Relaxed structures from a DFT study of the reaction Rh(cod)(Cp)* + O* → Rh(cyclo[CCHCHCHCH])(cod)* + OH* on Rh(211) precovered with 7.9 O per nm²

They can include metastable forms and reference structures, such as a clean host or a free molecule. Learned potentials proposed many of the starting structures, and made any amorphous part.

A slab (O14Rh120), relaxed in rev-vdW-DF2 with the first 60 atoms held:
134
Lattice="13.4753 0 0 -2.6951 13.2031 0 0 0 30" pbc="T T F"
Rh 6.738 0 6
Rh -0.27 1.32 6
Rh 6.199 2.641 6
Rh -0.808 3.961 6
Rh 5.66 5.281 6
Rh -1.347 6.601 6
Rh 5.121 7.922 6
Rh -1.887 9.242 6
Rh 4.582 10.562 6
Rh -2.426 11.883 6
Rh 2.156 0.44 6.778
Rh 8.624 1.76 6.778
Rh 1.617 3.081 6.778
Rh 8.085 4.401 6.778
Rh 1.078 5.721 6.778
Rh 7.546 7.042 6.778
Rh 0.539 8.362 6.778
Rh 7.007 9.682 6.778
Rh 0 11.002 6.778
Rh 6.468 12.323 6.778
Rh 11.05 0.88 7.556
Rh 4.043 2.2 7.556
Rh 10.511 3.521 7.556
Rh 3.504 4.841 7.556
Rh 9.972 6.161 7.556
Rh 2.965 7.482 7.556
Rh 9.433 8.802 7.556
Rh 2.426 10.122 7.556
Rh 8.894 11.443 7.556
Rh 1.887 12.763 7.556
Rh 0 0 8.334
Rh 6.468 1.32 8.334
Rh -0.539 2.641 8.334
Rh 5.929 3.961 8.334
Rh -1.078 5.281 8.334
Rh 5.39 6.601 8.334
Rh -1.617 7.922 8.334
Rh 4.851 9.242 8.334
Rh -2.156 10.562 8.334
Rh 4.312 11.883 8.334
Rh 8.894 0.44 9.112
Rh 1.887 1.76 9.112
Rh 8.355 3.081 9.112
Rh 1.347 4.401 9.112
Rh 7.816 5.721 9.112
Rh 0.808 7.042 9.112
Rh 7.277 8.362 9.112
Rh 0.27 9.682 9.112
Rh 6.738 11.002 9.112
Rh -0.269 12.323 9.112
Rh 4.312 0.88 9.89
Rh 10.78 2.2 9.89
Rh 3.773 3.521 9.89
Rh 10.241 4.841 9.89
Rh 3.234 6.161 9.89
Rh 9.702 7.482 9.89
Rh 2.695 8.802 9.89
Rh 9.163 10.122 9.89
Rh 2.156 11.443 9.89
Rh 8.624 12.763 9.89
Rh 13.204 1.319 10.648
Rh 6.187 2.64 10.638
Rh 5.654 5.277 10.615
Rh 5.113 7.92 10.616
Rh 4.571 10.557 10.616
Rh 6.729 -0.001 10.651
Rh 12.657 3.962 10.665
Rh 12.114 6.6 10.658
Rh 11.581 9.235 10.655
Rh 11.032 11.878 10.663
Rh 2.141 0.445 11.408
Rh 8.618 1.762 11.387
Rh 1.604 3.068 11.401
Rh 8.07 4.398 11.417
Rh 1.058 5.726 11.405
Rh 7.532 7.026 11.405
Rh 0.525 8.359 11.427
Rh 6.99 9.675 11.384
Rh -0.021 10.985 11.409
Rh 6.436 12.339 11.435
Rh 11.038 0.894 12.178
Rh 4.043 2.187 12.194
Rh 10.489 3.513 12.222
Rh 3.465 4.836 12.178
Rh 9.964 6.159 12.2
Rh 2.956 7.485 12.173
Rh 9.425 8.791 12.183
Rh 2.413 10.112 12.199
Rh 8.864 11.433 12.185
Rh 1.855 12.752 12.201
Rh 13.388 0 13.033
Rh 6.429 1.302 13.025
Rh 12.878 2.612 13.012
Rh 5.914 3.994 12.964
Rh 12.321 5.292 13.016
Rh 5.398 6.613 12.966
Rh 11.799 7.908 13.044
Rh 4.858 9.236 12.985
Rh 11.249 10.547 13.016
Rh 4.307 11.825 12.953
Rh 8.291 3.079 13.727
Rh 7.729 5.711 13.733
Rh 7.2 8.353 13.664
Rh 6.717 10.95 13.684
Rh 1.438 4.43 13.837
Rh -0.25 12.344 13.829
Rh 8.825 0.371 13.861
Rh 1.98 1.776 14.017
Rh 0.918 7.076 14.047
Rh 0.386 9.751 14.058
Rh 3.928 3.618 14.481
Rh 3.442 6.127 14.476
Rh 2.912 8.845 14.536
Rh 9.07 10.157 14.525
Rh 8.587 12.658 14.476
Rh 4.41 0.854 14.593
O 0.476 2.897 14.617
O -0.049 5.471 14.614
Rh 9.624 7.491 14.623
O -1.167 10.795 14.641
Rh 2.375 11.548 14.569
O 0.984 0.199 14.656
O 7.46 1.58 14.682
Rh 10.779 2.181 14.675
Rh 10.198 4.832 14.663
O -0.62 8.146 14.664
O 8.765 5.897 15.415
O 10.071 0.568 15.479
O 3.276 2.19 15.584
O 11.381 3.706 15.563
O 2.326 7.226 15.57
O 1.723 9.986 15.598
O 9.762 8.993 15.778
O 2.333 12.872 15.925
